- SnHg3Se4 [I-42m, no. 121]: hybrid DFT (HSE06) (remark: doubtful: it includes the strain energy of another functional's geometry) heat of formation -0.25 eV atom⁻¹
- (010) AgInSeTe surface [Cc, no. 9], 4.4 Å slab: DFT (PBEsol) E_surf 0.27 J/m2
- (100) FePtPdNi surface [I-4m2, no. 119], 7.6 Å slab: hybrid DFT (HSE06) (remark: doubtful: it includes the strain energy of another functional's geometry) E_surf 1.74 J/m2
- YCuAl2 [C2/m, no. 12], O_i^{0} center, cell size N_atoms = 36: r2SCAN+rVV10 near-Fermi-level density of states (DOS, window half-width ≈ 0.4 eV) 0.442 states/eV per atom
- HfTi2Ga2 [P4/mbm], (100) surface, 3.6 Å film: hybrid DFT (HSE06) near-Fermi-level density of states (DOS, window half-width ≈ 0.2 eV) 0.878 states/eV per atom
- SrPdSi3 [I4mm, no. 107]: DFT (r2SCAN) heat of formation -0.53 eV atom⁻¹
- low cristobalite (silicon(IV) oxide), (001) facet, 7.0 Å slab: BKS (force field) E_surf 3.12 J/m2 [experiment: SiO2 (phase not stated): mean surface energy = 0.287 J/m² (surface free energy in vacuo)]
- InGa5Sb6 [P2, no. 3], P_Sb center (next to 3 Ga and 1 In), sublattice concentration 1/12: hybrid DFT (HSE06) calculated maximum gap around the Fermi energy 0.523 eV, calculated E_LUMO − E_HOMO 0.523 eV